wurtzite GaN, substitutional Sb impurity at the N site, charge +2, spin 1, about C1 symmetry, nucleus: Ga with 3 N at 1.89 to 1.90 Å and 1 Sb at 2.51 Å, 2.51 Å from the atom with the most spin by HSE06 hybrid DFT (remark: the ground state is unsure; the isotropic part lacks core polarization) => ⁶⁹Ga isotropic hyperfine coupling -60.1 MHz, ⁶⁹Ga anisotropic hyperfine parameter b (A∥ = a + 2b) 19.2 MHz
β-Ga2O3 [C2/m], Cu on Ga's site, charge +1, spin 3/2, on the Ga site with 6 O at a mean 2.00 Å, about Cs symmetry, nucleus: Ga with 4 O at 1.81 to 1.93 Å, 3.48 Å from the atom with the most spin, mean of 2 alike by DD-PBE0 on HSE06 geometries (remark: the isotropic part lacks core polarization) => ⁶⁹Ga isotropic hyperfine coupling -19.4 MHz, ⁶⁹Ga anisotropic hyperfine parameter b (A∥ = a + 2b) 0.24 MHz